DFT results

Q: What does r2SCAN give for monoclinic Ca2InN2 in C2/m?
A: The formation energy relative to the convex hull is 111 meV atom⁻¹, the cohesive energy is 3.91 eV atom⁻¹, the DOS at the Fermi level is 0.06 per eV per atom, the band-structure Sommerfeld coefficient γ_band is 0.75 mJ/(mol K²) and the mass per unit volume is 4.25 g/cm^3.

Task: estimate the r2SCAN result for rhombohedral In12Ga7Sn in R-3.
Answer: formation energy relative to the convex hull 98 meV atom⁻¹

Q: What does r2SCAN+U give for monoclinic Ba2CaCuMo2F14 in C2/c?
A: The formation energy relative to the convex hull is 10 meV atom⁻¹.

Q: What does r2SCAN give for triclinic NaMn5S8 in P1?
A: The formation energy relative to the convex hull is 29 meV atom⁻¹.

Q: What does r2SCAN give for monoclinic V2W2Al in C2/m?
A: The formation energy relative to the convex hull is 90 meV atom⁻¹.

Task: estimate the r2SCAN+rVV10 result for Cs3La2NpTe6 in C2/m.
Answer: formation energy relative to the convex hull 1 meV atom⁻¹

Task: estimate the r2SCAN+rVV10 result for Cs6AlS4 in P63mc.
Answer: formation energy relative to the convex hull 2 meV atom⁻¹, cohesive energy 3.23 eV atom⁻¹ and mass per unit volume 3.89 g/cm^3

Task: estimate the r2SCAN+U result for monoclinic DyVO3 in P21/c (remark: 4f levels left out).
Answer: formation energy relative to the convex hull 0.0 meV atom⁻¹, mass per unit volume 7.76 g/cm^3 and total magnetic moment without the 4f contribution 0.00 μB per formula unit